Simulation summary

orthorhombic Pd1 Pt1 Sn2 (Pmn2_1, #31); revTPSS (remark: doubtful: it includes the strain energy of another functional's geometry); PdSn–PtSn mixing energy (Pnma endmembers as reference) -10.51 meV per atom